Calculated properties

- AlIn$_{2}$GaS$_{2}$Se$_{4}$ (space group P1): DFT-PBEsol (remark: doubtful) hole mass (harmonic mean over directions) 1.108 m_e